First-principles data

a-LaAlO3, reaction La-O + NH3 → La-NH2 + H-O of one molecule with one La-O bond, at one 2.37 Å bond picked for a low product, with the attacked La bonded to 6 O, and the leaving O to 4 La at angles of 96°, 115° and 138° to the bond, in the product by r²SCAN+rVV10 (remark: a learned potential made the glass; other bonds change too; the attacked bond doesn't fully break) → La···O separation of the attacked centre and the leaving atom 2.64 Å, La(attacked)–N(molecule) distance 2.91 Å, distance between the attacking molecule's nitrogen and the transferring hydrogen 4.40 Å, r(leaving O···transferred H) 0.98 Å